Computed values

[r2SCAN+rVV10] monoclinic Rb3DyBi2S6 in C2/m, No. 12: average Bader charge of Rb = 0.80 e, average Bader charge of Dy = 1.97 e, average Bader charge of Bi = 1.39 e, average Bader charge of S = -1.19 e
[r2SCAN+U] orthorhombic RbGdNiO3 in Cmcm, No. 63: E_form = -2.2 eV per atom